Computed values

With a collision-limit estimate on CCSD(T)//PBE0-D3(BJ), we obtain for the gas-phase reaction ScCp2(NiPr2) → ScCp2 + NiPr2 (remark: not checked against measurements) an upper-bound log10 k(p→∞) at 200 °C, with k in s⁻¹ of -13.8, an upper-bound log10 k(p→∞) at 300 °C, with k in s⁻¹ of -7.7 and an upper-bound log10 k(p→∞) at 400 °C, with k in s⁻¹ of -3.4.
Calculations on a Ga atom (bonded to 4 O; 3.70 Å from the defect) at an O vacancy holding one H (charge +1; as H on metal; the missing O was bonded to 2 In and 2 Zn; nearest metals Zn at 2.0 Å, In at 2.2 Å, Zn at 2.2 Å, In at 2.3 Å and Ga at 3.7 Å) in amorphous indium gallium zinc oxide with an atomic ratio of In:Ga:Zn = 5:1:6 with DFT-r2SCAN (remark: not checked against measurements; a learned potential made the glass; without the cell's charged background, about 0.2 eV higher per unit of positive charge; with the core hole its sign may differ) yield an initial-state gallium 1s core-electron binding energy minus its mean value in the film without defects of 0.03 eV and an initial-state Ga 1s core-level shift (CLS) from the same atom's binding energy in the pristine structure of 0.12 eV.
Calculations on Pd on Si's site in α-quartz SiO2 [P3221] (in its lowest form at each charge) with HSEsol (remark: not checked against measurements) yield a defect relaxation volume in charge state -1 at E$_F$ = E$_{VBM}$ of 22.5 Å^3 and an Ω$_{rel}$ for q = -1 with E$_F$ at the conduction-band minimum of 5.9 Å^3.
Calculations on the gas-phase exchange reaction of (TMEDA)CoCl$_2$ with Si$_2$H$_6$ yielding (TMEDA)CoHCl and SiH$_3$SiH$_2$Cl (tmeda: tetramethylethylenediamine) with ωB97X-D3(BJ) yield an activation entropy at 298 K and 1 bar (from separated reactants, quartet path) of -172.8 J/(mol K) and a zero-point contribution to the activation enthalpy (from separated reactants, quartet path) of 4.3 kJ/mol.
With HSE06 on r2SCAN geometries, we obtain for an H on metal at an O vacancy holding one H (charge -1; with two electrons trapped on metals) in low-density amorphous InGaZnO$_4$ (4.75 g/cm³) (remark: such values missed their lab check, which had only other elements; a learned potential made the glass; some sites may ionize in a larger cell; some sites aren't minima in HSE06; some sites include a lasting rearrangement of the glass; most sites are probably less stable than at charge +1) a size of the quadrupole coupling C_Q of ²H (mean over the 4 sites where it's bonded to 1 In and 1 Ga) of 0.080 MHz and a size of the quadrupole coupling C_Q of ²H (mean over the 3 sites where it's bonded to 1 In and 1 Zn) of 0.065 MHz.
With r2SCAN-D4/SMD//B3LYP-D4, we obtain for the Si–N bond-breaking step in wet etching of silicon nitride by aqueous HF (SiF-NH at one corner of a Si$_4$(NH)$_6$ cage cluster, H at the others) (3 extra explicit H2O, [etchant] = 1 M, associative alternative to the lowest pathway found) (remark: this method missed its lab check; ωB97M-V's Si-N barriers are far below those from measured etch rates) a ΔG‡(25 °C, largest rise from reactants or any earlier minimum) of 40.1 kJ/mol.
Calculations on the band of the Ge-H stretch of GeH bonded to three Ge (9 modes per cell) on Ge(111), with one H on each top Ge atom (1.2 nm² cell) with r2SCAN+rVV10 (remark: not checked against measurements; this method's intensities are noisy on Si and Ge, and weak ones by twofold or more) yield an I$_{IR}$ per cell (E ⊥ surface) of 210 km/mol.
Calculations on the loss of one H atom from adsorbed C$_2$H$_5$ to the Al/Co-terminated CoAl(110) surface, leaving C$_2$H$_4$* and H* with optB88-vdW//rev-vdW-DF2 (remark: the same calculation in rev-vdW-DF2 missed its lab check) yield an activation energy (E$_a$) relative to the adsorbed reactant state of 0.28 eV.
Calculations on the gas-phase reaction SbClBr⁻ → SbCl⁻ + Br with ωB97M-V//ωB97X-D3(BJ) (remark: not checked against measurements; a ground state's spin is unsure) yield a 0 K dissociation energy of 2.94 eV.
Calculations on C on O's site next to Cl on O's site in monoclinic ZrO2 [P21/c] (charge -1, on the O site with 4 Zr at 2.15 to 2.27 Å and the O site with 3 Zr at 2.05 to 2.16 Å) with DFT-r2SCAN (remark: such values missed their lab check) yield an O 1s XPS binding energy shift from the pristine host (initial-state approximation, one atom 3.3 Å away from the defect center) of -0.10 eV, an O 1s XPS binding energy shift from the pristine host (initial-state approximation, one atom 3.9 Å away from the defect center) of -0.24 eV, an O 1s XPS binding energy shift from the pristine host (initial-state approximation, one atom 4.0 Å away from the defect center) of -0.09 eV and an O 1s XPS binding energy shift from the pristine host (initial-state approximation, one atom 5.2 Å away from the defect center) of -0.40 eV.
With HSE06 on r2SCAN+rVV10 geometries, we obtain for wurtzite-structure GaN containing 8.33 at.% zinc and 8.33 at.% silicon relative to total cations (zero external stress, single Ga$_{40}$Zn$_4$Si$_4$N$_{48}$ SQS cell, concerted ferroelectric switching via layered hexagonal geometry) (remark: not checked against measurements) a polarization switching barrier of 462.9 meV per formula unit.
With r2SCAN+rVV10 on rescaled rev-vdW-DF2 geometries, we obtain for inward diffusion of O at the Si-terminated tetragonal WSi2(112) surface (1.2 O atoms/nm², from its most stable site on the surface to that up to 2.15 Å deep) (remark: not checked against measurements) a ZPE-uncorrected overall barrier of 3.16 eV.
With DFT-r2SCAN, we obtain for C$_{\mathrm{Si}}$ in Mo$_5$Si$_3$ (molybdenum silicide) [I4/mcm] (Si(8h)) a defect relaxation volume (192-site supercell) of -6.1 Å^3, a nearest defect atom–Mo distance of 2.29 Å, a C defect-atom offset from the site center, Δr of 0.52 Å and a QTAIM charge of the C defect atom of -1.33 e.
With r2SCAN+rVV10//rev-vdW-DF2, we obtain for NH2NH adsorbed on Mo(110) precovered with 2.9 (CH3)3CN per nm² (1.75 nm² cell) (remark: the same calculation in rev-vdW-DF2 missed its lab check on clean surfaces; the clean surface's cell may differ in width) a change in E$_{ads}$ with respect to the pristine surface (positive = less strongly bound) of 0.42 eV.
With r2SCAN-D4//ωB97X-D3(BJ), we obtain for the homogeneous gas reaction CoCl$_2$ + H → CoCl + HCl (abstraction by H) (remark: the same calculation in ωB97M-V missed its lab check on activation energies; the saddle lies below the separated products) a transition-state enthalpy relative to the separated reactants at 298 K for the triplet pathway of -141.0 kJ/mol.
Calculations on the reaction Si-C + NH3 → Si-NH2 + H-C of one molecule with one Si-C bond in SiCO glass without hydrogen (carbon content 9 at.%, represented by Si$_{42}$C$_{10}$O$_{64}$) (one site selected for low TS energy, d(Si–C) = 1.94 Å, attacked Si with 3 O and 1 C neighbors, leaving C with 4 Si, ∠Si–C–Si = 106°, 110°, 114° from the attacked bond) with transition-state theory on r2SCAN+rVV10 (remark: not checked against measurements; the glass is a bond-switching model; no tunnelling or back reaction) yield a log10 prefactor (s⁻¹, incl. ZPE term, 900 °C) of 12.6.